InGaZnO₄ quenched into the amorphous state at 3 K ps⁻¹, O atom (bonded to 1 In and 2 Ga at 1.83 to 2.16 Å) (the lower in coupling of 2 such), quenched structure 1, no defects
functional: LAK on r2SCAN geometries
remark: such values missed their lab check; a learned potential made the glass
¹⁷O QCC (C_Q): 3.86 MHz